Formula, Space group, Case, Method, Electronic DOS in a window of about ±0.4 eV centered on the Fermi energy [states/eV per atom]
Y3Mg8Ca, P3m1, "C_i^{×}, 36 atoms per supercell", OFR2, 0.842
Ag3PdLa4, Pmm2, -, v2-sregTM, 1.029